Simulation summary

ordered CdSe0.1S0.1Te0.8 (Pm) / TPSS / harmonic mean of the directional hole effective masses: 0.190 m_e